Simulation summary

- a-SiO2 with a surface OH coverage of 4.1 per nm², methoxytrimethylsilane adsorbed, 1.45 nm² supercell: r²SCAN+rVV10 (remark: not checked against measurements; one patch of a glass that a learned potential made; the slab has a lower form) ΔE_ads for the molecularly adsorbed state (negative = stable) -1.04 eV